First-principles data

| formula | case | theory | remark | mean electronic dielectric constant |
|---|---|---|---|---|
| m-HfO₂ (space group P21/c) with substitutional Al at 6.25% of cation sites and F at 3.12% of anion sites | zero pressure, one Hf₃₀Al₂O₆₂F₂ SQS | r2SCAN meta-GGA | not checked against measurements | 4.41 |